{"formula": "BaTeO4", "sg": "P21/c, monoclinic", "xc": "r2SCAN", "electrons per atom (filled shells, Ba 5p)": 5.9, "band centre from the valence band top (filled shells, Ba 5p) [eV]": -10.09, "electrons per atom (filled shells, Te 5s)": 0.7, "band centre from the valence band top (filled shells, Te 5s) [eV]": -9.33, "electrons per atom (filled shells, Te 5p)": 1.3, "band centre from the valence band top (filled shells, Te 5p) [eV]": -5.09}
{"formula": "Sc3ZrSi8", "sg": "Pmm2", "xc": "r2SCAN", "electrons per atom (filled shells, Sc 3d)": 2.1, "band centre from the Fermi level (filled shells, Sc 3d) [eV]": -2.07, "electrons per atom (filled shells, Zr 4d)": 3.3, "band centre from the Fermi level (filled shells, Zr 4d) [eV]": -2.58, "electrons per atom (filled shells, Si 3p)": 2.8, "band centre from the Fermi level (filled shells, Si 3p) [eV]": -3.35}
{"formula": "MgRhAl11 intermetallic", "sg": "C2/m, monoclinic", "xc": "r2SCAN", "electrons per atom (filled shells, Rh 4d)": 8.5, "band centre from the Fermi level (filled shells, Rh 4d) [eV]": -3.62, "electrons per atom (filled shells, Al 3p)": 2.2, "band centre from the Fermi level (filled shells, Al 3p) [eV]": -4.43}
{"formula": "Fe2Ni2Ir intermetallic", "sg": "C2/m, monoclinic", "xc": "r2SCAN", "electrons per atom (filled shells, Fe 3d)": 6.6, "band centre from the Fermi level (filled shells, Fe 3d) [eV]": -3.32, "electrons per atom (filled shells, Ni 3d)": 8.8, "band centre from the Fermi level (filled shells, Ni 3d) [eV]": -2.23, "electrons per atom (filled shells, Ir 5d)": 8.2, "band centre from the Fermi level (filled shells, Ir 5d) [eV]": -3.33}
{"formula": "NaTl2SbCl6", "sg": "P21/c, monoclinic", "xc": "r²SCAN+rVV10", "electrons per atom (filled shells, Tl 6s)": 2.0, "band centre from the valence band top (filled shells, Tl 6s) [eV]": -3.20, "electrons per atom (filled shells, Tl 6p)": 0.7, "electrons per atom (filled shells, Sb 5s)": 2.0, "band centre from the valence band top (filled shells, Sb 5s) [eV]": -6.88, "electrons per atom (filled shells, Sb 5p)": 1.9}
{"formula": "C16H26Cl2N4O4Pt", "sg": "P-1, triclinic", "xc": "r²SCAN+rVV10", "electrons per atom (filled shells, N 2p)": 3.0, "band centre from the valence band top (filled shells, N 2p) [eV]": -6.59, "electrons per atom (filled shells, H 1s)": 0.7, "band centre from the valence band top (filled shells, H 1s) [eV]": -4.99, "electrons per atom (filled shells, Pt 5d)": 7.9, "band centre from the valence band top (filled shells, Pt 5d) [eV]": -4.48}
{"formula": "thallium zinc iodide Tl2ZnI4", "sg": "P21, monoclinic", "xc": "r²SCAN+rVV10", "electrons per atom (filled shells, Tl 6s)": 2.0, "band centre from the valence band top (filled shells, Tl 6s) [eV]": -3.90, "electrons per atom (filled shells, Tl 6p)": 1.0, "electrons per atom (filled shells, Zn 3d)": 10, "band centre from the valence band top (filled shells, Zn 3d) [eV]": -6.23, "electrons per atom (filled shells, I 5p)": 5.4}
{"formula": "Ca2Rh3AuSn4 intermetallic", "sg": "P-4m2, tetragonal", "xc": "r2SCAN", "electrons per atom (filled shells, Sn 5p)": 2.9, "band centre from the Fermi level (filled shells, Sn 5p) [eV]": -3.15}
{"formula": "C5H3N3O5", "sg": "Pna21, orthorhombic", "xc": "r²SCAN+rVV10", "electrons per atom (filled shells, N 2p)": 2.3, "band centre from the valence band top (filled shells, N 2p) [eV]": -6.94}
{"formula": "strontium manganese gallium oxide Sr3Mn2GaO9", "sg": "P-3m1, trigonal", "xc": "r²SCAN+U", "electrons per atom (filled shells, O 2p)": 5.1, "band centre from the Fermi level (filled shells, O 2p) [eV]": -2.23}
{"formula": "ordered Ta0.5Nb0.5C", "sg": "R-3m, rhombohedral", "xc": "r2SCAN", "electrons per atom (filled shells, Ta 5d)": 3.6, "electrons per atom (filled shells, Nb 4d)": 3.9, "electrons per atom (filled shells, C 2p)": 3.3, "band centre from the Fermi level (filled shells, C 2p) [eV]": -4.77}
{"formula": "lanthanum hafnium rhodium arsenide La2HfRh4As3", "sg": "P-4m2, tetragonal", "xc": "r2SCAN", "electrons per atom (filled shells, Rh 4d)": 8.3, "band centre from the Fermi level (filled shells, Rh 4d) [eV]": -2.94, "electrons per atom (filled shells, As 4s)": 1.5, "band centre from the Fermi level (filled shells, As 4s) [eV]": -11.97, "electrons per atom (filled shells, As 4p)": 3.5, "band centre from the Fermi level (filled shells, As 4p) [eV]": -4.27}
{"formula": "YCuSn2", "sg": "P4/nmm", "xc": "r2SCAN", "electrons per atom (filled shells, Sn 5p)": 2.8, "band centre from the Fermi level (filled shells, Sn 5p) [eV]": -2.58}
{"formula": "Mg3InGa2", "sg": "P4/mmm", "xc": "r2SCAN", "electrons per atom (filled shells, Ga 4p)": 2.8, "band centre from the Fermi level (filled shells, Ga 4p) [eV]": -2.99}
{"formula": "Sr3Mg7Pd4 intermetallic", "sg": "C2/m, monoclinic", "xc": "r2SCAN", "electrons per atom (filled shells, Pd 4d)": 9.7, "band centre from the Fermi level (filled shells, Pd 4d) [eV]": -3.02}
{"formula": "tungsten nitride W2N3", "sg": "P31, trigonal", "xc": "r2SCAN", "electrons per atom (filled shells, W 5d)": 3.8, "band centre from the Fermi level (filled shells, W 5d) [eV]": -5.08, "electrons per atom (filled shells, N 2p)": 4.0, "band centre from the Fermi level (filled shells, N 2p) [eV]": -5.25}
{"formula": "Ce2PoO2", "sg": "I4/mmm, tetragonal", "xc": "r2SCAN", "electrons per atom (filled shells, Ce 5d)": 1.3, "band centre from the valence band top (filled shells, Ce 5d) [eV]": -4.72, "electrons per atom (filled shells, Ce 4f)": 1.2, "band centre from the valence band top (filled shells, Ce 4f) [eV]": -0.64, "electrons per atom (filled shells, Po 6p)": 4.6, "band centre from the valence band top (filled shells, Po 6p) [eV]": -2.76}
{"formula": "SrY2Si3O10", "sg": "P21/m, monoclinic", "xc": "r2SCAN", "electrons per atom (filled shells, Y 4d)": 1.1, "band centre from the valence band top (filled shells, Y 4d) [eV]": -2.83, "electrons per atom (filled shells, Si 3p)": 0.9, "band centre from the valence band top (filled shells, Si 3p) [eV]": -4.02, "electrons per atom (filled shells, O 2p)": 5.1, "band centre from the valence band top (filled shells, O 2p) [eV]": -2.34}
{"formula": "Hg2SnCl6", "sg": "C2/c", "xc": "r²SCAN+rVV10", "electrons per atom (filled shells, Hg 5d)": 9.9, "band centre from the valence band top (filled shells, Hg 5d) [eV]": -6.27, "electrons per atom (filled shells, Sn 5s)": 1.9, "band centre from the valence band top (filled shells, Sn 5s) [eV]": -4.26, "electrons per atom (filled shells, Sn 5p)": 1.4, "electrons per atom (filled shells, Cl 3p)": 5.5}
{"formula": "manganese nickel zinc nitride MnNi2ZnN", "sg": "P4/mmm, tetragonal", "xc": "r2SCAN", "electrons per atom (filled shells, Mn 3d)": 5.6, "band centre from the Fermi level (filled shells, Mn 3d) [eV]": -3.07, "electrons per atom (filled shells, Ni 3d)": 8.8, "band centre from the Fermi level (filled shells, Ni 3d) [eV]": -1.95, "electrons per atom (filled shells, Zn 3d)": 10, "band centre from the Fermi level (filled shells, Zn 3d) [eV]": -7.52}
{"formula": "KAu2SbS4", "sg": "I222, orthorhombic", "xc": "r²SCAN+rVV10", "electrons per atom (filled shells, Sb 5p)": 2.5, "electrons per atom (filled shells, S 3p)": 4.7, "band centre from the valence band top (filled shells, S 3p) [eV]": -3.21}
{"formula": "thallium plutonium tin chloride TlPuSn2Cl8", "sg": "P-1, triclinic", "xc": "r²SCAN+U", "electrons per atom (filled shells, Sn 5s)": 1.9, "band centre from the valence band top (filled shells, Sn 5s) [eV]": -4.67, "electrons per atom (filled shells, Sn 5p)": 1.3, "electrons per atom (filled shells, Cl 3p)": 5.4, "band centre from the valence band top (filled shells, Cl 3p) [eV]": -2.60}
{"formula": "Y4Rh3Ga16 intermetallic", "sg": "P4/mmm, tetragonal", "xc": "r2SCAN", "electrons per atom (filled shells, Y 4d)": 2.3, "band centre from the Fermi level (filled shells, Y 4d) [eV]": -2.81, "electrons per atom (filled shells, Rh 4d)": 8.3, "band centre from the Fermi level (filled shells, Rh 4d) [eV]": -3.05, "electrons per atom (filled shells, Ga 4s)": 1.0, "band centre from the Fermi level (filled shells, Ga 4s) [eV]": -6.64}
{"formula": "calcium indium molybdenum oxide Ca2InMoO6", "sg": "C2/m, monoclinic", "xc": "r²SCAN+U", "electrons per atom (filled shells, In 5s)": 0.5, "band centre from the valence band top (filled shells, In 5s) [eV]": -6.77, "electrons per atom (filled shells, In 5p)": 0.7, "band centre from the valence band top (filled shells, In 5p) [eV]": -4.86, "electrons per atom (filled shells, Mo 4d)": 3.5, "band centre from the valence band top (filled shells, Mo 4d) [eV]": -4.82}